an isolated pair of neutral Nb and Os atoms, lowest electronic state found, relative to the separate atoms | scalar-relativistic Hartree-Fock (remark: not checked against measurements) | interaction energy ΔE_int at 0.8 Å 641.3 eV | interaction energy ΔE_int at 0.9 Å 380.7 eV | interaction energy ΔE_int at 1 Å 227.9 eV
an isolated pair of neutral Fe and Se atoms, lowest electronic state found, relative to the separate atoms | scalar-relativistic LDA (remark: not checked against measurements) | interaction energy ΔE_int at 2 Å -4.590 eV
an isolated pair of neutral Ca and Ru atoms, lowest electronic state found, relative to the separate atoms | scalar-relativistic ωB97M-V (remark: not checked against measurements) | interaction energy ΔE_int at 0.6 Å 884.4 eV | interaction energy ΔE_int at 0.7 Å 524.0 eV | interaction energy ΔE_int at 0.8 Å 304.2 eV | interaction energy ΔE_int at 0.9 Å 179.5 eV | interaction energy ΔE_int at 1 Å 108.6 eV | interaction energy ΔE_int at 1.1 Å 66.83 eV
an isolated pair of neutral Zn and Tl atoms, lowest electronic state found, relative to the separate atoms | scalar-relativistic ωB97M-V (remark: not checked against measurements) | interaction energy ΔE_int at 0.35 Å 8463.5 eV | interaction energy ΔE_int at 0.4 Å 5806.2 eV | interaction energy ΔE_int at 0.45 Å 4108.6 eV | interaction energy ΔE_int at 0.5 Å 2950.8 eV | interaction energy ΔE_int at 0.6 Å 1554.7 eV | interaction energy ΔE_int at 0.7 Å 870.7 eV
free pair of neutral aluminum and copper atoms, lowest electronic state found, relative to the separate atoms | scalar-relativistic MP2 (remark: not checked against measurements) | interaction energy ΔE_int at 1.8 Å -0.807 eV | interaction energy ΔE_int at 2 Å -2.000 eV
free pair of neutral selenium and molybdenum atoms, lowest electronic state found, relative to the separate atoms | scalar-relativistic LDA (remark: not checked against measurements) | interaction energy ΔE_int at 1.3 Å 42.64 eV | interaction energy ΔE_int at 1.4 Å 25.63 eV | interaction energy ΔE_int at 1.5 Å 14.23 eV | interaction energy ΔE_int at 1.6 Å 6.822 eV | interaction energy ΔE_int at 1.8 Å -0.907 eV | interaction energy ΔE_int at 2 Å -3.717 eV
free pair of neutral phosphorus and lead atoms, lowest electronic state found, relative to the separate atoms | scalar-relativistic r2SCAN (remark: not checked against measurements; lacks spin-orbit coupling, which matters here) | interaction energy ΔE_int at 1.6 Å 9.705 eV | interaction energy ΔE_int at 1.8 Å 2.030 eV | interaction energy ΔE_int at 2 Å -1.197 eV | interaction energy ΔE_int at 2.2 Å -2.248 eV
free pair of neutral hydrogen and cadmium atoms, lowest electronic state found, relative to the separate atoms | scalar-relativistic PBE0 (remark: not checked against measurements) | interaction energy ΔE_int at 1.2 Å 2.395 eV | interaction energy ΔE_int at 1.3 Å 0.973 eV | interaction energy ΔE_int at 1.4 Å 0.089 eV | interaction energy ΔE_int at 1.5 Å -0.434 eV
an isolated pair of neutral Nb and Ba atoms, lowest electronic state found, relative to the separate atoms | scalar-relativistic MP2 (remark: not checked against measurements; less sure, as one determinant describes the pair poorly) | interaction energy ΔE_int at 0.8 Å 648.3 eV | interaction energy ΔE_int at 2.4 Å -0.198 eV | interaction energy ΔE_int at 2.6 Å -0.707 eV
free pair of neutral iron and platinum atoms, lowest electronic state found, relative to the separate atoms | scalar-relativistic ωB97M-V (remark: not checked against measurements) | interaction energy ΔE_int at 0.3 Å 11051.6 eV | interaction energy ΔE_int at 0.35 Å 7303.8 eV | interaction energy ΔE_int at 0.4 Å 4943.9 eV | interaction energy ΔE_int at 0.45 Å 3462.9 eV | interaction energy ΔE_int at 0.5 Å 2493.1 eV | interaction energy ΔE_int at 0.6 Å 1343.6 eV
free pair of neutral zinc and palladium atoms, lowest electronic state found, relative to the separate atoms | scalar-relativistic LDA (remark: not checked against measurements) | interaction energy ΔE_int at 0.7 Å 611.8 eV | interaction energy ΔE_int at 0.8 Å 366.5 eV | interaction energy ΔE_int at 0.9 Å 228.0 eV | interaction energy ΔE_int at 1 Å 143.6 eV | interaction energy ΔE_int at 1.1 Å 90.57 eV | interaction energy ΔE_int at 1.2 Å 56.70 eV
free pair of neutral carbon and chlorine atoms, lowest electronic state found, relative to the separate atoms | scalar-relativistic CCSD(T) (remark: not checked against measurements) | interaction energy ΔE_int at 0.1 Å 7738.1 eV | interaction energy ΔE_int at 0.125 Å 5445.9 eV | interaction energy ΔE_int at 0.15 Å 4038.9 eV | interaction energy ΔE_int at 0.2 Å 2450.6 eV | interaction energy ΔE_int at 0.25 Å 1586.7 eV | interaction energy ΔE_int at 0.3 Å 1063.3 eV